{"formula": "amorphous In-Ga oxide (In:Ga = 1:1)", "case": "Ga atom (bonded to 4 O; 3.58 Å from the defect) at an O vacancy (charge +2; the missing O was bonded to 2 In and 1 Ga; nearest metals In at 2.1 Å, In at 2.7 Å, Ga at 3.0 Å, Ga at 3.0 Å and Ga at 3.2 Å)", "xc": "HSE06 on r2SCAN geometries", "remark": "such values missed their lab check; a learned potential made the glass; includes a lasting rearrangement of the glass", "gallium-71 quadrupolar coupling C_Q [MHz]": -17.2}
{"formula": "Al(CH3)3 adsorbed on Al-terminated γ-TiAl(110) precovered with 3.7 CH3CH(CH3)O per nm²", "case": "simulation cell of 1.37 nm² in the surface plane", "xc": "rev-vdW-DF2", "remark": "this method missed its lab check on clean surfaces; an adsorbed state may be short-lived; it may split as it lands; the search may have missed a lower arrangement of the layer", "ΔE_ads (negative for stable adsorption) [eV]": -0.37}
{"formula": "an N vacancy with added H near the interface of SiO2 on the polar faces of GaN", "case": "3.9 Å into the GaN from interface 1, the Ga face, (0001), of GaN against SiO2", "xc": "HISS", "remark": "one site in one model; a metastable level in HSE06; the passivant doesn't stay bonded at the defect; the same calculation in HSE06 missed its lab check", "+2/+1 trap level above the GaN valence band edge [eV]": 2.84}
{"formula": "a-In–Ga–Zn–O with cation ratio In:Ga:Zn = 2:3:1", "case": "O atom (bonded to 3 In and 1 Zn; 3.06 Å from the defect) at an O vacancy holding one H (charge -1; as H on metal; the missing O was bonded to 1 In and 2 Ga; nearest metals In at 1.8 Å, Ga at 1.8 Å, Ga at 2.4 Å, Zn at 2.8 Å and In at 2.9 Å)", "xc": "HSE06 on r2SCAN geometries", "remark": "such values missed their lab check; a learned potential made the glass; metals trap two of the electrons, and in HSE06 such forms are almost never as stable as charge +1", "C_Q (e²qQ/h) of ¹⁷O [MHz]": -1.61}
{"formula": "InSb (F-43m) with Si on 1.56% of the Sb sites (2.3×10²⁰ cm⁻³)", "case": "periodic array of neutral dopants, at the undoped r2SCAN+rVV10 lattice", "xc": "r2SCAN meta-GGA", "remark": "not checked against measurements", "SOC-induced change in E_VBM − EF (undoped host, rigid-band approximation, same hole concentration) [eV]": 0.124}
{"formula": "monoclinic (P21/c) HfO2 with Be on 3.12% of the cation sites and compensating vacancies on 1.56% of the O sites", "case": "clamped to the polar phase's (001) plane at -2% biaxial strain, in its own lowest orientation, one quasi-random Hf31BeO63 cell", "xc": "HSE06 on r2SCAN+rVV10 geometries", "remark": "not checked against measurements", "ΔE relative to the polar Pca2_1 film [meV per formula unit]": -70.6}
{"formula": "bare TiN(100)", "case": "O atom (bonded to C and Si, and to Ti of the surface; O-C 1.42 Å, O-Si 1.71 Å, O-surface Ti 2.27 Å) of intact adsorbed Si(nPr)(OMe)3, coverage 0.56 per nm²", "xc": "r2SCAN ΔSCF on r2SCAN+rVV10 geometries", "remark": "not checked against measurements", "initial-state part of the O 1s shift (relative to O bonded to C and Si in gaseous Si(nPr)(OMe)3, after adding the adsorbate-free surface's work function) [eV]": 0.72}
{"formula": "amorphous InZnO_x (In/Zn = 5/1)", "case": "O atom (neighbours In at 2.10 Å (which has 5 O), In at 2.13 Å (6 O), In at 2.25 Å (6 O), In at 2.42 Å (5 O); 3.06 Å from the defect) at an O vacancy with one H 3.6 Å away (charge 0; as H on metal; the missing O was bonded to 4 In; the metals nearest to the vacant site are In at 2.0 Å, In at 2.2 Å, In at 2.4 Å, In at 2.5 Å and In at 3.5 Å)", "xc": "HSE06 on r2SCAN geometries", "remark": "a learned potential made the glass; it may ionize in a larger cell; this form is never the stable one in HSE06", "atomic s spin population ρs in the PAW sphere [electrons]": 0.006, "p contribution to the atom's net spin in its projector augmented-wave (PAW) sphere [electrons]": 0.036}
{"formula": "surface-bound CH3CHCHC on (10-11)-oriented hexagonal MoSi2 with silicon termination", "xc": "rev-vdW-DF2", "remark": "this method missed its lab check", "E_form using CH4 gas and H2 gas as references [eV]": 3.61}
{"formula": "hydroxylated m-ZrO2(-111) surface with 4.5 nm⁻² of bridging OH", "case": "reaction O-Zr(NMe2)3* → O-ZrH(NMe2)2* + MeN=CH2 (β-hydride elimination; following O-H* + Zr(NMe2)4 → O-Zr(NMe2)3* + HNMe2; the grafted Zr is bonded to two O of the surface), periodic cell with a 1.33 nm² cross section", "xc": "transition-state theory on r2SCAN+rVV10", "remark": "not checked against measurements; the products lie above the transition state", "log₁₀[k(100 °C)/s⁻¹] for the barrier-crossing step": -11.3, "log₁₀[k(200 °C)/s⁻¹] for the barrier-crossing step": -6.3, "log₁₀[k(300 °C)/s⁻¹] for the barrier-crossing step": -3.0, "log₁₀[k(400 °C)/s⁻¹] for the barrier-crossing step": -0.7}
{"formula": "o-hafnium oxide", "sg": "Pca21", "case": "C_{O} center, O site with Hf coordination number 4 and average bond distance 2.18 Å, supercell moment 1 μB for charge +5, 0 μB for charge +4", "xc": "HSE06 + one-dimensional multiphonon theory", "remark": "it has rearranged away from the named sites; one charge is never the lowest (negative U); an unsure charge correction; a lower structure may be missing; the repulsion is overstated; such values missed their lab check badly, and real capture can be far faster", "direct MPE hole capture cross section at 300 K (initial charge +4) [cm²]": 3.5e-21, "direct MPE hole capture cross section at 150 K (initial charge +4) [cm²]": 3.9e-23, "direct MPE hole capture cross section at 450 K (initial charge +4) [cm²]": 2.7e-20, "hole capture coefficient Cp at 300 K by direct multiphonon capture, initial charge state +4 [cm³/s]": 2.2e-14, "apparent activation energy Eσ for hole capture at charge +4, from the cross-section near 300 K [eV]": 0.14}
{"formula": "α-cristobalite SiO2(101) with a single-silanol density of 4.9 nm⁻²", "case": "band of the Si-O stretch of OH bonded to Hf and Si (one mode per cell) at the reacting site after the step O-HfCl3* + HCOOH → O-HfCl2(O2CH)* + HCl (earlier: HfCl4 binds at O-H and loses Cl as HCl), lateral cell size 1.6 nm²", "xc": "r2SCAN+rVV10", "remark": "such values missed their lab check in r2SCAN+rVV10; the product may have lower forms", "harmonic wavenumber [cm⁻¹]": 818, "ω_harm (D in place of H) [cm⁻¹]": 800}